Task: estimate the optB88-vdW//r²SCAN+rVV10 result for pinacolborane adsorbed on clean TiN(100) surface (1.16 nm² cell) (remark: not checked against measurements).
Answer: adsorption energy of the intact molecule, negative when bound -1.59 eV

Task: estimate the HSE06//r²SCAN+rVV10 result for a rearranged form of hydroxylated hexagonal La2O3(0001), with OH, after replacing 5.0 OH per nm² by Cl (1.20 nm² cell) (remark: a rebuilt layer, which a real surface needn't reach).
Answer: ΔV_vac relative to the unmodified surface, referenced to the bulk-like potential in the slab interior 2.16 eV

Q: What does DFT (LDA) give for rutile TiO2 with 1 Si for Ti in 8 formula units ((110) film clamped to the lattice of MoO2, space group Cm, the ideal rutile cell's axes a ≤ b) (remark: the same calculation in PBEsol on the r2SCAN+rVV10 structure missed its lab check; for one orientation of the dopants)?
A: The aa component of the electronic dielectric tensor is 6.06, the ion-clamped dielectric constant along b is 6.06 and the optical dielectric constant along the c axis is 7.70.

Q: What does r²SCAN+rVV10//rev-vdW-DF2 give for the formation of MoO₂(HBr)(NH₂)Br* from MoO₂(NH₃)Br₂* on the Mo/N-terminated (001) surface of β-Mo₂N (remark: this method puts whole depositions too far uphill)?
A: The reaction energy at infinite separation of the adsorbed species is 1.49 eV.

Task: estimate the transition-state theory on HSE06-D3(BJ)//r²SCAN+rVV10 result for the reaction [C4H9O3P]H* + MoCl5 → [C4H9O3P]MoCl4* + HCl at a full inhibitor layer of butylphosphonic acid (bound by BuPO3H2 + OH* → PC4H10O3* + H2O; 5.4 per nm²) on a-Al₂O₃ (7.2 OH/nm²) (1.11 nm² cell, gas at 10 Pa) (remark: not checked against measurements; from a constrained structure, not a true saddle; one patch of a glass that a learned potential made; the reference layer relaxed to a lower form; the slab has a lower form; the true top may be higher; with estimated vibrations).
Answer: Arrhenius activation energy of the reaction from the adsorbed state at 400 °C 1.78 eV, log10 of the surface reaction rate constant relative to the adsorbed state, k in s⁻¹, T = 400 °C -3.0 and log10 of the probability of reaction per gas-surface collision at 400 °C -16.0

Task: estimate the a mean-field microkinetic model on rev-vdW-DF2 (worse than guessing on published processes) result for thermal ALD of Ni2Si on Ni-terminated δ-Ni2Si(100) (axes b < a < c) from Ni(Me-amd)2, then SiH3N(CH3)2 (doses: 10 Pa for 2 s then 100 Pa for 10 s, with 5 s purges, Me-amd: N,N'-dimethylacetamidinate) (remark: this model missed its lab check; growth from the precursor alone may be false; the precursor already loosens a ligand as it lands; the model has no sink for the precursor's carbon, so any that stays limits growth; saturation is unsure, as dense layers rebuild the surface; by-products leave only because the model's crowding weakens their binding; unlimited, CVD-like growth from an endless supply of gas, off the film's composition, with solid C favoured).
Answer: net Ni growth per cycle at 400 °C 130000 atoms/nm² and net Si growth per cycle at 400 °C 270000 atoms/nm²

Q: What does scalar-relativistic r²SCAN give for an isolated system of one neutral indium atom and one neutral lead atom (lowest electronic state found)?
A: The energy separation of the two lowest-lying electronic configurations found at an internuclear distance of 2.6 Å is 0.93 eV.

Task: estimate the r²SCAN-D4//ωB97X-D3(BJ) result for gaseous VO(OiPr)3 (name: triisopropoxooxovanadium) (remark: not checked against measurements).
Answer: ionisation energy (vertical) 8.76 eV, adiabatic ionisation energy 8.75 eV, EA_v 0.04 eV, EA_ad 1.06 eV and VDE (anion) 1.94 eV